DFT results

formula	symmetry	system	functional	result
Li3BiZn2O6	Fddd	-	HSE	calculated least direct gap 3.24 eV
Al$_5$BeCu$_4$LiMg$_9$Te$_{20}$	I$\bar{4}$, #82	-	r²SCAN+rVV10	bulk modulus 46 GPa
Ti11Pt3B12C4	P-3m1	-	r²SCAN	bulk modulus 246 GPa
ClHfO$_5$YZr	P2$_1$/c, #14	-	r²SCAN+rVV10	density 6.49 g/cm³; energy above competing phases 29 meV/atom; cohesive energy 7.31 eV/atom
CdF$_6$Sn	R$\bar{3}$, #148	-	r²SCAN+rVV10	net moment 0.00 μB/atom
C$_{12}$Sb$_4$Sn$_5$Ta$_6$Ti$_{12}$	P$\bar{6}$2m, #189	(0001) face	r²SCAN	surface energy 0.14 J/m2
Ge$_2$Ir$_2$OsTi$_2$	R3m, #160	-	r²SCAN	energy of formation -0.71 eV/atom
KCr3Ir2S8	C2/m	(20-1) surface	r²SCAN	surface energy 0.50 J/m2